Calculated properties

a freestanding 6-cation-layer (100) slab cleaved from bulk C2/m β-Ga2O3 (indexed on a 12.2 × 3.0 × 5.8 Å cell, 2×1 cell, bare, doped with 2 Zn for Ga and 1 O vacancy per 35 Å² cell, dopants in the outermost cation layer) was studied in r²SCAN+rVV10 (remark: not checked against measurements), where its solution energy (taking up wurtzite ZnO and giving off β-Ga2O3) equals 0.431 eV per Zn and its change in the vacuum level difference across the slab relative to the undoped slab (surface closer to the dopants minus surface farther away) equals -0.26 eV.